Calculated properties

## Ti₂Nb₃Ru₅ in P4/mmm, no. 123
PBEsol results
heat of formation: -0.41 eV per atom

## Ti₂MnSe₃S₃ in Cm, no. 8
r2SCAN-L results
density of states within about 0.2 eV of the Fermi energy: 0.190 states/eV per atom
spin polarisation of the electronic states near the Fermi level: 8.54 %
largest on-site spin moment: 3.020 μB

## V6Cr5Al in Immm
PBEsol results
remark: without LO-TO splitting
ω_max(Γ): 402 cm-1

## La₃NiAl₃Ge₂ in P6̄2m, no. 189
BLYP results
remark: doubtful: it includes the strain energy of another functional's geometry
heat of formation: -0.61 eV per atom